{"compound": "Y6TcBi2", "space_group": "P-62m", "method": "r²SCAN", "volume [Å³ per atom]": 28.5}
{"compound": "tetragonal Tl24CaHg7Br40 (101)", "space_group": "No. 119", "method": "r²SCAN", "surface energy [J/m²]": 0.11}
{"compound": "Heusler Ni2NbGa", "method": "GGA-PBEsol", "volume [Å³ per atom]": 12.9}
{"compound": "orthorhombic Nd5BiTe4", "space_group": "No. 71", "method": "r2SCAN+rVV10", "volume [Å³ per atom]": 32.3}